DFT results

We ran DFT-r2SCAN on tetragonal SnMg2Sr [P4/nmm] and found that its real part of the dielectric constant at a wavelength of 633 nm is 12 and its imaginary relative permittivity (2nk) at 633 nm is 28.
We ran DFT-r2SCAN on monoclinic Al4PdRh [C2/m] and found that its real part of the dielectric constant at a wavelength of 633 nm is 7.2 and its imaginary relative permittivity (2nk) at 633 nm is 22.
We ran DFT-r2SCAN on tetragonal AlZn4Pt3Sr2 [P-4m2] and found that its real part of the dielectric constant at a wavelength of 633 nm is -11 and its imaginary relative permittivity (2nk) at 633 nm is 16.
We ran DFT-r2SCAN on Ca2Pd4As3 [I-4m2] and found that its real part of the dielectric constant at a wavelength of 633 nm is -2.7 and its imaginary relative permittivity (2nk) at 633 nm is 14.
We ran DFT-r2SCAN on tetragonal GaRh5Ca2Ge2 [P4/mbm] and found that its real part of the dielectric constant at a wavelength of 633 nm is 1.1 and its imaginary relative permittivity (2nk) at 633 nm is 22.
When trigonal AlZnLaGe2 [P3m1] is calculated with DFT-r2SCAN, the real part of the dielectric constant at a wavelength of 633 nm is 13 and the imaginary relative permittivity (2nk) at 633 nm is 17.
When monoclinic SnAg5Se5 [C2/m] is calculated with DFT-r2SCAN, the real part of the dielectric constant at a wavelength of 633 nm is 5.2 and the imaginary relative permittivity (2nk) at 633 nm is 6.3.
We ran r2SCAN+rVV10 on RbTcCl6 [R-3m] and found that its real part of the dielectric constant at a wavelength of 633 nm is 5.8 and its imaginary relative permittivity (2nk) at 633 nm is 1.9.
We ran DFT-r2SCAN on Cu5Au6Al [P2/m] and found that its real part of the dielectric constant at a wavelength of 633 nm is -12 and its imaginary relative permittivity (2nk) at 633 nm is 7.0.
We ran DFT-r2SCAN on tetragonal RhRu2ScC [P4/mmm] and found that its real part of the dielectric constant at a wavelength of 633 nm is 14 and its imaginary relative permittivity (2nk) at 633 nm is 20.
We ran DFT-r2SCAN on tetragonal Au4Sr2GeSi3 [P-4m2] and found that its real part of the dielectric constant at a wavelength of 633 nm is -5.9 and its imaginary relative permittivity (2nk) at 633 nm is 12.
We ran DFT-r2SCAN on orthorhombic Ga8Pd3Ba3 [Immm] and found that its real part of the dielectric constant at a wavelength of 633 nm is -0.78 and its imaginary relative permittivity (2nk) at 633 nm is 24.
We ran DFT-r2SCAN on tetragonal PtIr2 [I4/mmm] and found that its real part of the dielectric constant at a wavelength of 633 nm is -27 and its imaginary relative permittivity (2nk) at 633 nm is 31.
When orthorhombic NiScP [Pnma] is calculated with DFT-r2SCAN, the real part of the dielectric constant at a wavelength of 633 nm is 10 and the imaginary relative permittivity (2nk) at 633 nm is 22.
We ran DFT-r2SCAN on hexagonal Fe3ScGe2 [P63/mmc] and found that its real part of the dielectric constant at a wavelength of 633 nm is -4.0 and its imaginary relative permittivity (2nk) at 633 nm is 20.
When CsCl-type LaZn [Pm-3m] is calculated with DFT-r2SCAN, the real part of the dielectric constant at a wavelength of 633 nm is -3.4 and the imaginary relative permittivity (2nk) at 633 nm is 21.